Simulation summary

crystal	space group	case	theory	remark	result
α-ThSi2-type LaSi₂	#141	-	GGA-PBEsol	-	mean atomic volume 21.0 Å^3/atom
β-Li₃TaO₄	#15	pressure: 10 GPa	GGA-PBEsol	-	CBM effective mass 1.36 m0
MoSi2-type Cr₂Al	-	pressure: 4 GPa	r²SCAN	-	N(E) within ~0.2 eV of E_F 0.775 states/eV per atom; Fermi velocity averaged over the Fermi surface 3.035 10⁵ m/s
potarite (PdHg)	P4/mmm	+3% shear strain between [100] and [001]	GGA-PBEsol	-	N(E) within ~0.2 eV of E_F 0.267 states/eV per atom; Fermi velocity averaged over the Fermi surface 9.980 10⁵ m/s; E(ε) − E(0) 3.754 meV/atom; shearing stress 2.216 GPa
Nb₂Au₄Cd₃	#164	-	PET-MAD-S 1.6 (machine-learned potential)	-	E_form 0.00 eV per atom
TiPd2Cu4	C2/m	on the lattice of TiPd2Au4	r²SCAN	-	N(E) within ~0.2 eV of E_F 0.463 states/eV per atom
Na2ZnSnSe4	I-42m	-	GGA-PBEsol	-	computed minimum direct energy gap 1.620 eV
cubic quadruple perovskite CaMn₇O₁₂	-	-	WC	not the ground state	N(E) within ~0.4 eV of E_F 0.321 states/eV per atom; near-E_F spin polarization 6.99 %; largest local spin magnetic moment μ_spin 3.247 μ_B